DFT results

## ULiRb2Br6 (Fm-3m)
r2SCAN+U results
magnetic moment per atom: 0.30 μ_B/atom

## Li5Rh3O8 (P-1)
DFT-r2SCAN results
magnetic moment per atom: 0.12 μ_B/atom

## VTaLi4O6 (C2)
r2SCAN+U results
magnetic moment per atom: 0.00 μ_B/atom

## GaMnMoC (P6_3mc)
DFT-r2SCAN results
magnetic moment per atom: 0.52 μ_B/atom

## Mn5Cr4 (I4/mmm)
DFT-r2SCAN results
magnetic moment per atom: 0.00 μ_B/atom

## Ba2FeInO5 (Imma)
r2SCAN+U results
magnetic moment per atom: 0.00 μ_B/atom

## Rh2MnNa3Se6 (C2/m)
DFT-r2SCAN results
magnetic moment per atom: 0.33 μ_B/atom

## ScPdCsCl6 (P312)
r2SCAN+rVV10 results
magnetic moment per atom: 0.22 μ_B/atom

## IrTi3 (Immm)
DFT-r2SCAN results
magnetic moment per atom: 0.00 μ_B/atom

## Al5NbSc6 (Immm)
DFT-r2SCAN results
magnetic moment per atom: 0.00 μ_B/atom

## Zn17NbZr (R3m)
DFT-r2SCAN results
magnetic moment per atom: 0.00 μ_B/atom

## NpCe4O10 (I4/mmm)
DFT-r2SCAN results
magnetic moment per atom: 0.20 μ_B/atom

## SnIrZr6 (Pm-3)
DFT-r2SCAN results
magnetic moment per atom: 0.06 μ_B/atom

## CeNaRb2At6 (Fm-3m)
r2SCAN+rVV10 results
magnetic moment per atom: 0.10 μ_B/atom

## CdCl2-type NiI2
r2SCAN+U+rVV10 results
magnetic moment per atom: 0.00 μ_B/atom

## Co5Zr (P6/mmm)
DFT-r2SCAN results
magnetic moment per atom: 1.24 μ_B/atom

## RbBa2NpO5 (Immm)
r2SCAN+U results
magnetic moment per atom: 0.00 μ_B/atom

## Ir3MnLa2Ge4 (P-4m2)
DFT-r2SCAN results
magnetic moment per atom: 0.00 μ_B/atom

## Pu3PbK3Se8 (R-3m)
r2SCAN+rVV10 results
magnetic moment per atom: 0.87 μ_B/atom

## ZrPa2Na2Se6 (C2/m)
r2SCAN+rVV10 results
magnetic moment per atom: 0.00 μ_B/atom

## FeCr2 (Fmmm)
DFT-r2SCAN results
magnetic moment per atom: 0.00 μ_B/atom

## OsTe2Cl12 (P-1)
r2SCAN+rVV10 results
magnetic moment per atom: 0.00 μ_B/atom

## Ni6CuZn3 (P21/m)
DFT-r2SCAN results
magnetic moment per atom: 0.00 μ_B/atom

## NiCuS2 (Cmc2_1)
DFT-r2SCAN results
magnetic moment per atom: 0.00 μ_B/atom